compound  case  theory  remark  result
perovskite CaTiO<sub>3</sub> with 1 Ti replaced by Hf in a supercell of 8 formula units  stress-free, space group P1  r2SCAN+rVV10  not checked against measurements  largest oxygen shift from the ideal position 0.54 Å
In/W co-substituted anatase TiO<sub>2</sub> with 2 In and 1 W on the Ti sublattice per 8 f.u.  lowest arrangement found, stress-free, space group P1  r2SCAN+rVV10  not checked against measurements  largest oxygen shift from the ideal position 0.23 Å
Sr/Ta co-substituted rutile TiO<sub>2</sub> (1 Sr and 2 Ta per 8 f.u., each replacing one Ti)  lowest arrangement found, stress-free, space group Cm  r2SCAN+rVV10  not checked against measurements  largest oxygen shift from the ideal position 0.42 Å
perovskite SrTiO<sub>3</sub> supercell of 4 formula units with 2 Sr replaced by La and another 1 Sr removed  lowest arrangement found, stress-free, space group Amm2  r2SCAN+rVV10  not checked against measurements  largest oxygen shift from the ideal position 0.34 Å
perovskite BaTiO<sub>3</sub> with 1 Ba replaced by Mg in a supercell of 8 formula units  stress-free, space group P4mm  r2SCAN+rVV10  not checked against measurements  largest oxygen shift from the ideal position 0.11 Å
B/Ta co-substituted anatase TiO<sub>2</sub> with 1 B and 1 Ta on the Ti sublattice per 8 f.u.  lowest arrangement found, stress-free, space group P1  r2SCAN+rVV10  not checked against measurements  largest oxygen shift from the ideal position 0.45 Å
Sr<sub>2</sub>TiO<sub>4</sub>:Pb (Ruddlesden-Popper structure, 2 Pb in place of Sr per 4 f.u.)  lowest arrangement found, stress-free, space group P-1  r2SCAN+rVV10  not checked against measurements  largest oxygen shift from the ideal position 0.35 Å
perovskite SrTiO<sub>3</sub> with 3 Sr replaced by Ba in a supercell of 4 formula units  lowest arrangement found, (110) film at -2% biaxial strain, space group Pmm2  r2SCAN+rVV10  not checked against measurements; for one orientation of the dopants  largest oxygen shift from the ideal position 0.04 Å
SrTiO<sub>3</sub>-based perovskite alloy with 1 Ta on the Ti sublattice and 1 N on the O sublattice per 8 formula units  lowest arrangement found, stress-free, space group P1  r2SCAN+rVV10  not checked against measurements  largest oxygen shift from the ideal position 0.27 Å; largest nitrogen shift from the ideal position 0.04 Å